First-principles data

Compound, Case, Theory, Remark, Fermi level above the amorphous La₂O₃ VBM at which charge states +3 and 0 have equal formation energy [eV]
"V_O with NH added, near the amorphous La₂O₃/amorphous SiO₂ interface", 0.5 Å into the amorphous La2O3 from interface 1, TASK, one site in one model; the glass itself may hold the carrier; the passivant doesn't stay bonded at the defect; an unsure charge correction; its depth differs with its charge; the same calculation in HSE06 missed its lab check, 0.89